{"compound": "orthorhombic Ba2GeO4", "space_group": "Ama2", "expt.": "Ba2GeO4 (orthorhombic, Pnma): refractive index 1.87 (at 589 nm, greatest principal value)", "method": "HSE06+BSE", "n(589 nm) with excitonic effects": 1.935}